Simulation summary

Calculations on a sheet of Mo4ReS8Se2 (space group Cm) (1 layer) with rVV10 yield an energy of formation of -0.68 eV per atom.
With r2SCAN+rVV10, we obtain for As2PS6 (space group P-31m) an energy of formation of -0.09 eV per atom.